Within r²SCAN, SrGeP2 (space group I-42d) is found to have an in-plane (ab) hole effective mass of 0.59 m0 and a c-axis hole effective mass of 0.24 m0. Within r2SCAN+rVV10, LiBaYCl$_6$ (space group No. 163) is found to have an in-plane (ab) hole effective mass of 13 m0 and a c-axis hole effective mass of 4.8 m0. Within r²SCAN, calcium pyroarsenate (Ca$_2$As$_2$O$_7$) (space group No. 2) is found to have a hole eff. mass (13° from ab-plane normal) of 3.4 m0, an effective mass of holes at 14° to the a-axis of 7.4 m0 and a hole effective mass at 5° from the normal to the ac plane of 40 m0. C$_4$H$_8$CrO$_5$ (space group No. 15) was studied in r2SCAN+U+rVV10, where its effective mass of holes at an angle of 7° to [10−1] equals 19 m0 and its effective mass of holes at an angle of 4° to [101] equals 48 m0. RbLuO2 (space group R-3m) was studied in r²SCAN, where its in-plane (ab) hole effective mass equals 1.3 m0 and its c-axis hole effective mass equals 11 m0. Within r2SCAN+U, Gd$_2$MgCrO$_6$ (space group No. 2) is found to have an effective mass of holes at an angle of 12° to [011] of 3.6 m0 and an effective mass of holes at an angle of 13° to [110] of 5.3 m0. C6H4N3Cl (space group P-1) was studied in r2SCAN+rVV10, where its effective mass of holes at an angle of 17° to [11−1] equals 2.7 m0, its hole effective mass m$_h$* at 18° from [010] equals 4.2 m0 and its effective mass of holes at an angle of 11° to [1−11] equals 21 m0. DyBi$_2$O$_4$Br (space group No. 123) was studied in r²SCAN, where its in-plane (ab) hole effective mass equals 1.1 m0 and its c-axis hole effective mass equals 0.89 m0. Within r2SCAN+rVV10, TlAgRe$_2$O$_8$ (space group No. 12) is found to have a hole effective mass along the b axis of 6.7 m0 and an effective mass of holes at an angle of 23° to [101] of 34 m0. C15H10N2O (space group P-1) was studied in r2SCAN+rVV10, where its hole effective mass at 7° from the normal to the bc plane equals 5.8 m0, its m* of holes at 7° from the c-axis equals 10 m0 and its hole effective mass at 4° from the normal to the ac plane equals 43 m0. Within r²SCAN, GdAmV$_2$O$_8$ (space group No. 119) is found to have a c-axis hole effective mass of 15 m0. Within r2SCAN+rVV10, C$_{11}$H$_{10}$N$_2$O$_5$S (space group No. 2) is found to have a m* of holes at 8° from the c-axis of 5.1 m0 and a hole effective mass m$_h$* at 19° from [010] of 36 m0.